wurtzite AlN with Si on 2.08% of the cation sites and C on 2.08% of the anion sites, unstressed, one Al₄₇SiCN₄₇ SQS, +P to −P along the lowest unconstrained path located, 48 f.u. switched
functional: GGA-PBEsol
remark: not checked against measurements
barrier height for polarization switching: 88.3 meV per formula unit

Si2Cl6 adsorbed on Co/Si-terminated CoSi(100) precovered with 1.9 (Cp) per nm², 1.56 nm² cell
functional: RPBE//rev-vdW-DF2
remark: the same calculation in rev-vdW-DF2 missed its lab check on clean surfaces
energy of adsorption (negative = exothermic): 0.14 eV

H_i near the a-La₂O₃/a-SiO₂ interface, in amorphous La₂O₃, 5.5 Å away from interface 1, relaxed coordination 1 × La + 1 × O in charge state +2 and 4 × La in charge state -1
functional: HSE
remark: one site in one model; a metastable level; the H stays a proton, with its electrons on the stack's own atoms; not converged with the cell's size; its depth differs with its charge; this method missed its lab check; includes rebonding
E − EV of amorphous La₂O₃ for the vertical -1 → 0 transition: -0.05 eV
relaxation energy after the vertical transition from charge -1 to 0: 2.20 eV
1D configuration coordinate offset ΔQ, charge states 0/-1: 16.5 amu^½ Å

BN (space group F-43m), vacancy of N next to interstitial H, charge +1, nearly C3v symmetry, local vibrational mode: the only one, mainly a stretch of B-H
functional: r²SCAN
ω_harm: 2194 cm-1
ω_harm (defect H → D): 1610 cm-1
harmonic wavenumber ω for ¹⁰B labeling of a single ¹¹B site located 1.22 Å from the defect H atom: 2201 cm-1

a-Ga-Zn-O (cation ratio Ga:Zn = 5:1), O atom (bonded to 3 Ga; 3.62 Å from the defect) at an O vacancy (charge 0; the missing O was bonded to 2 Ga and 1 Zn; nearest metals Ga at 1.3 Å, Zn at 1.8 Å, Ga at 2.4 Å, Ga at 2.9 Å and Zn at 3.5 Å)
functional: LAK on r2SCAN geometries
remark: such values missed their lab check; a learned potential made the glass
nuclear quadrupole coupling constant C_Q of ¹⁷O: 4.29 MHz

corundum (Al₂O₃), complex formed by a C substitutional on Al and a F substitutional on O, charge +3, spin 1/2, about C1 symmetry, nucleus: Al with 6 O at 1.83 to 2.00 Å, 1.88 Å from the atom with the most spin
functional: HSE
Voronoi spin population of the atom: -0.009 electrons
s contribution to the site's PAW-sphere spin magnetisation: -0.003 electrons
integrated p spin density inside the atomic PAW sphere: -0.005 electrons
atomic d spin population ρd (PAW sphere): -0.002 electrons

reaction NiCp(NO)* → Ni(cyclo[CCHCHCHCH])(NO)* + H* on Ni-terminated δ-Ni2Si(100) (axes b < a < c) precovered with 13.4 Si per nm², surface cell area 1.05 nm²
functional: rev-vdW-DF2
remark: this method missed its lab check on clean surfaces' barriers; the surface itself rearranges; it binds differently on the clean surface
ETS(covered) − ETS(clean), both relative to the gas phase: 0.87 eV

a-In–Ga–Zn–O with cation ratio In:Ga:Zn = 10:1:1, O atom (bonded to 3 In at 2.06 to 2.09 Å), defect-free, melt-quenched sample 5
functional: HSE06 on r2SCAN geometries
remark: such values missed their lab check; a learned potential made the glass
nuclear quadrupole coupling constant C_Q of ¹⁷O: 5.13 MHz

coordination of the NO₃⁻ anion to [Sn(NO₃)(H₂O)₃]⁺ in water to yield neutral [Sn(NO₃)₂(H₂O)₂] and release one H₂O, ligand, in any protonation state: nitrate
functional: LC-ωPBE-D3(BJ)/SMD//B3LYP-D4 with no outer waters
remark: the same calculation in ωB97M-V/SMD missed its lab check; the method's mean absolute error on like measurements is 10.4 log units
log10 K_assoc at T = 25 °C: 0.9

gallium nitride GaN, complex formed by an O substitutional on N and a S substitutional on N, net magnetization 1 μB (q = +1), 0 μB (q = 0)
functional: DD-r2SCAN
remark: one charge is never the lowest (negative U); the pair isn't bound at some charges; one vibration describes it poorly; such barriers missed their lab check, and real ones can be far lower
classical barrier for electron capture at charge state +1 (configuration-coordinate diagram): 0.10 eV
classical barrier for hole capture at charge state 0 (configuration-coordinate diagram): 1.33 eV

low-cristobalite SiO₂ (101) facet terminated by single silanols at 4.9/nm², Si atom (in C8H24GeO2SbSi2; bonded to 3 C and Sb; one of 2 alike) of the adsorbed product of the step O-Ge(OMe)3* + Sb(SiMe3)3 → O-Ge(OMe)2(Sb(SiMe3)2)* + SiMe3(OMe) (earlier: Ge(OMe)4 binds at O-H and loses OMe as MeOH), θ = 0.61 nm⁻²
functional: r2SCAN+rVV10
remark: the product may have lower forms
smallest bonded Si–C distance: 1.86 Å
longest Si–C bond: 1.87 Å
Si–Sb bond length: 2.61 Å
height z (z = 0 at the top heavy atom of the adsorbate-free surface): 2.4 Å

bare Rh(111) surface, Ni atom (in C3NiO3; bonded to 3 C, and to 3 Rh of the surface) of the adsorbed product of the step Ni(CO)4 → Ni(CO)3* + CO*, θ = 1.01 nm⁻²
functional: RPBE ΔSCF on r2SCAN+rVV10 geometries
remark: not checked against measurements; the product may have lower forms; less sure for a transition metal in a compound
EB(Ni 2p3/2) + Φ(adsorbate-free surface) − EB(Ni 2p3/2 of Ni bonded to 4 C in gas-phase Ni(CO)₄): -3.62 eV

hydroxylated β-Ga₂O₃(010) at a terminal OH coverage of 5.8 nm⁻² and a bridging OH coverage of 5.8 nm⁻², Cl atom (in Cl5Si2; bonded to Si; accepting an H bond from O) of the adsorbed product of the step O-H* + Si2Cl6 → O-Si(SiCl3)Cl2* + HCl (SiCl3 = trichlorosilyl), θ = 0.73 nm⁻²
functional: PBEsol ΔSCF on r2SCAN+rVV10 geometries
remark: not checked against measurements; the product may have lower forms
Cl 2p3/2 BE shift (reference: Cl attached to Si in Si₂Cl₆ vapor): -3.07 eV

O-site Cl in amorphous In-Ga mixed oxide ([In]:[Ga] = 2:1), on a fourfold-coordinated O site with In neighbors at 2.08, 2.14, 2.15 and 2.40 Å in the defect-free host
functional: HSE
remark: a learned potential made the glass; not checked against measurements; one site in one model
Fermi level, counted upwards from the conduction band minimum, at which the ion takes two electrons and parts into a neutral O vacancy and a distant ion (charge +1): 0.49 eV

S-substituted bixbyite Y₂O₃(111) (6.2 O per nm² replaced by S, starting from the bare surface), 1.94 nm² surface cell
functional: RPBE//r2SCAN+rVV10
remark: a rebuilt layer, which a real surface needn't reach
vacuum level shift relative to the unmodified surface, referenced to the electrostatic potential deep in the slab: 2.01 eV

wurtzite AlN (space group P63mc), Ge on Al's site next to a vacancy of N, net spin 0 μB at charge +2 and 1 μB at charge +1
functional: DD-r2SCAN
mass-weighted lattice relaxation ΔQ between the +2 and +1 charge states: 2.87 amu^½ Å
ΔR_max between charge states +2 and +1: 0.39 Å

reaction Ir(CH2CHCHCH2)(Cp)* → Ir(CH2CHCCH2)(Cp)* + H* on Ir(111) precovered with 1.9 (Cp) per nm², surface cell area 1.61 nm²
functional: RPBE//rev-vdW-DF2
remark: the layer has a lower arrangement that the search missed; the reactant is unbound in this method, so this means little
activation energy (Ea) relative to the adsorbed reactant state: 0.72 eV

zircon (O₄SiZr), vacant Zr site, net magnetization 1 μB (q = -1), 0 μB (q = -2)
functional: DD-r2SCAN
remark: one charge is never the lowest (negative U); the carrier changes its orbital on the way; such barriers missed their lab check, and real ones can be far lower
Marcus-theory energy barrier to electron capture, initial charge -1: 2.46 eV
Marcus barrier for hole capture in charge state -2: 0.08 eV

a-Ga-Zn-O (cation ratio Ga:Zn = 1:1), O atom (bonded to 4 Zn; 3.25 Å from the defect) at interstitial H (charge -1; as a hydroxyl; nearest metals Zn at 2.3 Å, Zn at 2.4 Å, Ga at 2.6 Å, Zn at 2.9 Å and Ga at 2.9 Å)
functional: LAK on r2SCAN geometries
remark: such values missed their lab check; a learned potential made the glass; metals trap two of the electrons; includes a lasting rearrangement of the glass
nuclear quadrupole coupling constant C_Q of ¹⁷O: -2.68 MHz

a-InGaZnO₄ surface at a coverage of 6.9 OH/nm², band of the Ga-O stretch of OH bonded to Ga (the lower in wavenumber of 2 such; one mode per cell) at the reacting site before the step O-GaMe2* + H2O → O-GaMe(OH)* + CH4 (earlier: GaMe3 binds at O-H and loses Me as CH4), cell area 1.2 nm²
functional: rev-vdW-DF2
remark: such values missed their lab check in r2SCAN+rVV10; one small patch, and a learned potential made the glass
harmonic vibrational wavenumber ν̃: 593 cm-1

bare MgO(100), etch step SF4(g) → F (on 1 Mg) + SF3 (on 2 Mg and 1 O), with the surface's Mg-O parted (SF4 breaking its S-F bond), 1.41 nm² cell
functional: HSE06-D3(BJ)//r2SCAN+rVV10
remark: the saddle covers only a later part of the step
calculated electronic gap of the thin slab model at the TS geometry, counting surface states: 4.65 eV

the aqueous reaction Br2 + Si2H6 → SiH3Br + SiH3Br, undissociated molecules at 1 mol/L in pure water, no explicit solvent
functional: ωB97M-V/SMD//B3LYP-D4
remark: checked against only a few measurements
free energy of reaction ΔGr (T = 25 °C): -277.2 kJ mol⁻¹
reaction energy (electronic, no ZPE or thermal corrections): -278.7 kJ mol⁻¹

Ru2Al3 (space group I4/mmm), Sb migration by the vacancy mechanism, starting from Sb on Ru's site and a vacancy of Ru, whose lowest pair has Sb moved to Al's site
functional: r²SCAN
remark: not checked against measurements; the host rearranges differently round the pair and the lone vacancy
binding energy of the solute–vacancy pair (positive values mean binding): 0.93 eV

2×1-reconstructed (100) face of silicon with one hydrogen atom chemisorbed on every dimer atom, band of the skeletal bend at N bonded to two C and Hf (mixed with the skeletal bend at Hf bonded to three N and Si; the 3rd highest in wavenumber of 3 such; 2 modes per cell) at the reacting site after the step Si-H* + Hf(NEt2)4 → Si-Hf(NEt2)3* + HNEt2, cell area 1.2 nm²
functional: GGA-PBEsol
remark: not checked against measurements; the product may have lower forms; rough, from few k-points
IIR per cell (in-plane, x + y): 5.8 km/mol